{"formula": "NdHBr2", "sg": "P6_3/mmc", "xc": "r²SCAN+rVV10", "density [g/cm³]": 5.28, "energy above competing phases [meV/atom]": -57}
{"formula": "Sn2Ni9Nb", "sg": "P4/mmm", "xc": "DFT (r2SCAN)", "net magnetic moment [μB per atom]": 0.00}
{"formula": "GaSc2", "sg": "P6_3/mmc", "case": "spin-unpolarized", "xc": "DFT (r2SCAN)", "density [g/cm³]": 4.35, "cohesive energy [eV/atom]": 4.16, "states at Fermi level [per eV per atom]": 1.337}
{"formula": "Mn6HoGe6", "sg": "P6/mmm", "xc": "DFT (r2SCAN)", "formation energy [eV per atom]": -0.29}
{"formula": "CdCu2GeTe4", "sg": "Pmn2_1", "xc": "r²SCAN+rVV10", "net magnetic moment [μB per atom]": 0.00}
{"formula": "kesterite-type ZnCu2GeTe4", "case": "spin-unpolarized", "measured": "ZnCu2GeTe4 (stannite, I-42m): density 6.067 g/cm³ (300 K, X-ray)", "xc": "hybrid DFT (HSE06)", "computed least direct gap [eV]": 0.83, "density [g/cm³]": 5.85}
{"formula": "Ir3Ba2O9", "sg": "I23", "xc": "DFT (r2SCAN)", "formation energy [eV per atom]": -1.59}
{"formula": "TaHfN", "sg": "P-3m1", "xc": "DFT (r2SCAN)", "bulk modulus [GPa]": 241}
{"formula": "NaCl-type scandium monosulfide", "xc": "DFT (r2SCAN)", "shear modulus [GPa]": 59, "Young's modulus [GPa]": 149}
{"formula": "InSiO3(0001) surface", "sg": "P-31m", "xc": "DFT (r2SCAN)", "surface energy [J/m²]": 1.28}
{"formula": "AgPtAsS2", "sg": "Cmc21", "xc": "hybrid DFT (HSE06)", "computed least direct gap [eV]": 1.14}
{"formula": "magnesium aluminum oxide spinel", "sg": "Fd-3m", "measured": "density 3.6 g/cm³ (spinel, 298 K), cohesive energy 6.101 eV per atom", "xc": "DFT (r2SCAN)", "density [g/cm³]": 3.59, "energy above competing phases [meV/atom]": -41, "cohesive energy [eV/atom]": 6.15}